Calculated properties

Task: estimate the SevenNet-l3i5 (machine-learned potential) result for MgTiTeO6 (space group P312).
Answer: shear modulus (Hill average) 51.07 GPa, Young's modulus (Hill average) 131.7 GPa, elastic constant C11 229.7 GPa, elastic constant C12 105.0 GPa, elastic constant C13 49.54 GPa and elastic constant C33 129.4 GPa

Q: What does PET-MAD-S 1.6 (machine-learned potential) give for AlAgSe2O8 (space group C2/m, #12)?
A: The shear modulus (Hill average) is 30.27 GPa, the Young's modulus (Hill average) is 76.86 GPa, the Poisson's ratio (Hill average) is 0.270, the longitudinal speed of sound in a polycrystal is 4.624 km/s, the transverse speed of sound in a polycrystal is 2.597 km/s and the elastic Debye temperature is 366.1 K.

Task: estimate the SevenNet-0 (machine-learned potential) result for AlCsC2S6 (space group R-3, #148).
Answer: shear modulus (Hill average) 8.14 GPa, Young's modulus (Hill average) 21.87 GPa, elastic constant C11 44.08 GPa, elastic constant C12 19.66 GPa, elastic constant C13 12.73 GPa and elastic constant C33 34.23 GPa

Q: What does MACE-MPA-0 (machine-learned potential) give for PtW (space group Amm2, #38)?
A: The shear modulus (Hill average) is 108.9 GPa, the Young's modulus (Hill average) is 291.8 GPa, the Poisson's ratio (Hill average) is 0.340, the longitudinal speed of sound in a polycrystal is 4.707 km/s, the transverse speed of sound in a polycrystal is 2.317 km/s and the elastic Debye temperature is 310.6 K.